HfBr4 adsorbed on Si-terminated HfSi(210) (axes b < c < a) by optB88-vdW//rev-vdW-DF2 (remark: the same calculation in rev-vdW-DF2 missed its lab check on binding energies) -> G<sub>ads</sub> (harmonic), 10 Pa, 200 °C -1.39 eV, G<sub>ads</sub> (harmonic), 10 Pa, 300 °C -1.11 eV, G<sub>ads</sub> (harmonic), 10 Pa, 400 °C -0.84 eV
Al/Co-terminated CoAl(110) with adsorbed AlHF<sub>2</sub> by rev-vdW-DF2 (remark: this method missed its lab check on binding energies) -> G<sub>ads</sub> (harmonic), 10 Pa, 200 °C -1.38 eV, G<sub>ads</sub> (harmonic), 10 Pa, 300 °C -1.13 eV, G<sub>ads</sub> (harmonic), 10 Pa, 400 °C -0.88 eV
MoCl4 adsorbed on Mo(111) by optB88-vdW//rev-vdW-DF2 (remark: the same calculation in rev-vdW-DF2 missed its lab check on binding energies; some starts fell apart, so it may be short-lived) -> G<sub>ads</sub> (harmonic), 10 Pa, 200 °C -4.23 eV, G<sub>ads</sub> (harmonic), 10 Pa, 300 °C -3.95 eV, G<sub>ads</sub> (harmonic), 10 Pa, 400 °C -3.66 eV
CH<sub>2</sub>CO surface species on a CoSi<sub>2</sub>(111) slab with silicon termination by RPBE//rev-vdW-DF2 (remark: the same calculation in rev-vdW-DF2 missed its lab check on binding energies) -> G<sub>ads</sub> (harmonic), 10 Pa, 200 °C 0.49 eV, G<sub>ads</sub> (harmonic), 10 Pa, 300 °C 0.77 eV, G<sub>ads</sub> (harmonic), 10 Pa, 400 °C 1.05 eV
adsorbed HCp on the (111) surface of NiSi terminated by both nickel and silicon by r2SCAN+rVV10//rev-vdW-DF2 (remark: the same calculation in rev-vdW-DF2 missed its lab check on binding energies) -> G<sub>ads</sub> (harmonic), 10 Pa, 200 °C -0.84 eV, G<sub>ads</sub> (harmonic), 10 Pa, 300 °C -0.53 eV, G<sub>ads</sub> (harmonic), 10 Pa, 400 °C -0.24 eV
SiCl<sub>3</sub>OH surface species on a Mo<sub>5</sub>Si<sub>3</sub>(110) slab with silicon termination by rev-vdW-DF2 (remark: this method missed its lab check on binding energies) -> G<sub>ads</sub> (harmonic), 10 Pa, 200 °C 0.78 eV, G<sub>ads</sub> (harmonic), 10 Pa, 300 °C 1.03 eV, G<sub>ads</sub> (harmonic), 10 Pa, 400 °C 1.29 eV
fluorine adatom on the aluminum-terminated Al<sub>3</sub>Ti(110) surface by RPBE//rev-vdW-DF2 (remark: the same calculation in rev-vdW-DF2 missed its lab check on binding energies) -> G<sub>ads</sub> (harmonic), 10 Pa, 200 °C -3.91 eV, G<sub>ads</sub> (harmonic), 10 Pa, 300 °C -3.70 eV, G<sub>ads</sub> (harmonic), 10 Pa, 400 °C -3.49 eV
SiCl3I adsorbed on Si-terminated Mo3Si(110) by rev-vdW-DF2 (remark: this method missed its lab check on binding energies; an adsorbed state has a lower form, perhaps behind a barrier) -> G<sub>ads</sub> (harmonic), 10 Pa, 200 °C 0.56 eV, G<sub>ads</sub> (harmonic), 10 Pa, 300 °C 0.81 eV, G<sub>ads</sub> (harmonic), 10 Pa, 400 °C 1.06 eV